| formula | system | theory | remark | result |
|---|---|---|---|---|
| dissociation of adsorbed MoO2 into adsorbed MoO and O on C-precovered Mo(110) (7.1 C atoms per nm²) | slab cell with a surface area of 1.12 nm² | RPBE//rev-vdW-DF2 | the surface itself rearranges; the layer has a lower arrangement that the search missed; the search may have missed a lower arrangement of the layer; may include a further rebuilding of the surface | activation energy from the adsorbed reactant 1.26 eV |
| the gas-phase dissociative ionization e⁻ + YCl2(NHtBu) → YCl(NHtBu)⁺ (rearranged) + Cl + 2 e⁻ | - | CCSD(T)//ωB97X-D3(BJ) | not checked against measurements | reaction threshold energy from thermochemistry at 0 K 10.96 eV |
| sapphire (aluminium oxide) | V_O-La_Al complex, N↑ − N↓ equivalent to 0 μB at q = +2 and 1 μB at q = +1, higher-lying local minimum at q = +1 | HISS | such values missed their lab check | E(q = +2, Req of q = +1) − E(q = +2, Req of q = +2) 1.55 eV; dimensionless Huang–Rhys coupling constant S for the defect relaxing in charge state +2 from its charge +1 geometry 26; ħΩ (charge +2, +2/+1 configuration coordinate) 52 meV; E(q = +1, Req of q = +2) − E(q = +1, Req of q = +1) 1.51 eV; dimensionless Huang–Rhys coupling constant S for the defect relaxing in charge state +1 from its charge +2 geometry 25; ħΩ (charge +1, +2/+1 configuration coordinate) 52 meV |
| chlorinated m-HfO2(-111) with 2.3 terminal Cl and 6.9 bridging Cl per nm² | one impact of a neutral 50 eV Ar atom, perpendicular incidence, impact site 0.1 Å from the centre of the largest hollow among the top atoms, path missing O (0.6 Å below the top) by 0.14 Å and Hf (0.1 Å below the top) by 1.89 Å, slab temperature 0 K, depth origin at the host's highest atom, increasing downward | r2SCAN molecular dynamics | one trajectory, not a mean | kinetic energy of the impinging particle at a simulation time of 0.8 fs 50.02 eV; kinetic energy of the impinging particle at a simulation time of 5 fs 49.96 eV; kinetic energy of the impinging particle at a simulation time of 9.2 fs 49.53 eV; kinetic energy of the impinging particle at a simulation time of 13.4 fs 48.07 eV; kinetic energy of the impinging particle at a simulation time of 17.7 fs 45.24 eV; kinetic energy of the impinging particle at a simulation time of 22.2 fs 41.74 eV |